Simulation summary

| Compound | Method | Remark | Thermodynamic threshold (T = 0 K) [eV] |
|---|---|---|---|
| electron-attachment-induced cleavage of vapor-phase CHCl$_3$ into neutral CCl$_3$ and the atomic hydrogen anion | PBE0-D3(BJ)//ωB97X-D3(BJ) | not checked against measurements | 3.15 |
| the gas-phase dissociative ionization e⁻ + InH(NMe3) → InH⁺ + NMe3 + 2 e⁻ | ωB97M-V//ωB97X-D3(BJ) | not checked against measurements | 8.54 |
| electron-attachment-induced cleavage of vapor-phase SeOF$_2$ into neutral SeF$_2$ and the atomic oxygen anion | PBE0-D3(BJ)//ωB97X-D3(BJ) | not checked against measurements | 3.10 |
| dissociative (e,2e) reaction of gas-phase SnCl$_3$(OAc) leading to neutral SnCl$_2$(OAc) and the Cl⁺ ion | B2GP-PLYP-D3(BJ)//ωB97X-D3(BJ) | not checked against measurements | 16.36 |